non-crystalline SiO₂ with 4.1 surface OH groups per square nanometer, reaction O-H* + MoF6 → O-MoF5* + HF at a full inhibitor layer of bis(dimethylamino)dimethylsilane (bound by SiMe2(NMe2)2 + H* → SiC4H12N* + C2H7N; 2.1 per nm²), 1.45 nm² cell, gas at 10 Pa
functional: transition-state theory on optB88-vdW//r2SCAN+rVV10
remark: not checked against measurements; one patch of a glass that a learned potential made; the slab has a lower form; with estimated vibrations
Ea(from adsorbed state, 400 °C) in the Arrhenius rate law: 1.29 eV
log10 of the surface reaction rate constant relative to the adsorbed state, k in s⁻¹, T = 400 °C: 1.3
log10 of the rate constant of the reverse reaction in s⁻¹ at 400 °C: 11.7
log10 of the fraction of impinging molecules that react at 400 °C: -9.0

a-Si₃N₄ slab terminated by NH₂ (4.3 nm⁻²) and NH (4.3 nm⁻²), reaction N-H* + MoO2(acac)2 → N-MoO2(acac)* + Hacac (MoO2(acac)2 = bis(acetylacetonato)dioxomolybdenum) at a full inhibitor layer of acetylacetone (enol) (bound by Hacac + NH2* → C5H7O2* + NH3; 3.4 per nm²), less one molecule per cell,, 1.16 nm² cell, gas at 10 Pa
functional: transition-state theory on optB88-vdW//r2SCAN+rVV10
remark: not checked against measurements; crowded by its periodic images; its edge-sharing tetrahedra may be unusually reactive; one patch of a glass that a learned potential made; the slab has a lower form; with estimated vibrations
Ea(from adsorbed state, 250 °C) in the Arrhenius rate law: 1.97 eV
log10 of the surface reaction rate constant relative to the adsorbed state, k in s⁻¹, T = 250 °C: -7.3